First-principles data

The reaction B-N + H2 → B-H + H-N of one molecule with one B-N bond in amorphous SiBCN with 8% H (modelled as Si28B24N54C8H10) (lowest found in a search over such bonds) was studied in PBE0-D3(BJ) on r2SCAN+rVV10 geometries (remark: the same calculation in r2SCAN+rVV10 missed its lab check on reaction energies; the glass is a bond-switching model; this glass's gap and easiest reactions may be those of defects), where its product-state energy with the free molecule plus empty glass as the zero of energy (negative = more stable) equals -1.62 eV. the reaction Ti(CH3CH(CH3)O)4(NH)* + H* → Ti(CH3CH(CH3)O)3(NH)* + CH3CH(CH3)OH* on N/Ti-terminated TiN(100) was studied in rev-vdW-DF2 (remark: this method puts whole depositions too far uphill), where its energy of reaction with all species adsorbed separately equals 0.26 eV. The reaction Cl* + H* → HCl(g) (recombinative desorption) at two top atoms that surface each other across a trough (Si-Cl and Ge-H) on otherwise H-terminated Si(110) (slab model with a 1.25 nm² lateral cell) was studied in rev-vdW-DF2//r2SCAN+rVV10 (remark: not checked against measurements), where its reaction energy including product desorption equals 2.75 eV, its ΔE_rxn (adsorbed products, before desorption) equals 2.53 eV and its desorption energy of the gaseous product equals 0.22 eV. Within HSE06-D3(BJ)//r2SCAN+rVV10 with a ωB97M-V cluster correction, the etch step (*Si)GeCl3 → *SiCl + GeCl2(g) (GeCl2 leaving; once the site has reacted with 2 Cl2; Ge in place of the reacting Si atom) on Si(100)-(2×1), with one Cl on each dimer atom (1.18 nm² cell) (remark: not checked against measurements; includes the strain of a crowded layer) is found to have a surface reaction energy before product desorption of -0.94 eV. B–O bond scission of BO* to B* + O* over the Al/Ni termination of NiAl(110) was studied in r2SCAN+rVV10//rev-vdW-DF2 (remark: not checked against measurements), where its energy of reaction with all species adsorbed separately equals 0.60 eV. O atom transfer from adsorbed MoOCl to the Si-terminated (112) surface of tetragonal MoSi2, leaving MoCl* was studied in optB88-vdW//rev-vdW-DF2 (remark: this method puts whole depositions too far uphill), where its energy of reaction with all species adsorbed separately equals -0.08 eV. the reaction CHOH* → COH* + H* on W(110) was studied in rev-vdW-DF2 (remark: not checked against measurements), where its energy of reaction with all species adsorbed separately equals -0.87 eV. Within rev-vdW-DF2//r2SCAN+rVV10, the etch step *TaCl4 + *Cl → TaCl5(g) (the Ta is an adatom, and takes Cl from the terrace) on Ta(110) + 3.3 Cl nm⁻² (terrace) (periodic surface cell, 1.23 nm² in area) (remark: not checked against measurements; its electronic state is in doubt) is found to have a reaction energy, final state the adsorbed product in its most stable form found of 1.00 eV and an E_des of the product from its lowest-energy adsorbed state found of 4.16 eV.